DFT results

Formula; System; Method; Remark; Result
gas-phase oxidative addition Rh(C2H4)Cp + CH3OH → RhH(C2H4)(CH3O)Cp; -; ωB97M-V//ωB97X-D3(BJ); this method missed its lab check on transition metals' reaction enthalpies; "298 K reaction enthalpy -26.6 kJ mol⁻¹; free enthalpy of reaction ΔrG at 100 °C and 1 bar 37.5 kJ mol⁻¹; free enthalpy of reaction ΔrG at 200 °C and 1 bar 55.0 kJ mol⁻¹; free enthalpy of reaction ΔrG at 300 °C and 1 bar 72.4 kJ mol⁻¹; free enthalpy of reaction ΔrG at 400 °C and 1 bar 89.6 kJ mol⁻¹"
Ge:Ga (Fd-3m, 3.12 at.% substitutional, N_Ga = 1.4×10²¹ cm⁻³); periodic neutral impurities, r2SCAN lattice of the undoped host, spin-orbit coupling neglected, conduction band minimum taken at the L point; HSE06 on r2SCAN geometries; not checked against measurements; "height of the valence-band maximum (VBM) above the Fermi energy 0.481 eV; EC − EF 1.163 eV"
Cr on W's site beside a vacancy of S in free-standing monolayer 2H-WS2; -; rev-vdW-DF2; "its spin or shape changed in this method; such values missed their lab check"; "acceptor ionization energy (0/-) 1.14 eV; acceptor level (0/-) below Ec 0.73 eV; (0/-1) charge transition level relative to the vacuum level -4.79 eV"
amorphous indium gallium zinc oxide with an atomic ratio of In:Ga:Zn = 1:3:6; "Zn atom (bonded to 4 O and 1 H; to 4 O without the defect; 1.83 Å from the defect) at an O vacancy holding one H (charge -1; as H on metal; the missing O was bonded to 1 In and 2 Zn; nearest metals Zn at 1.8 Å, In at 2.1 Å, Zn at 2.8 Å, Zn at 2.8 Å and Zn at 3.0 Å)"; LAK on r2SCAN geometries; "such values missed their lab check; a learned potential made the glass; it may ionize in a larger cell; metals trap two of the electrons, and in HSE06 such forms are almost never as stable as charge +1"; C_Q (e²qQ/h) of ⁶⁷Zn -10.9 MHz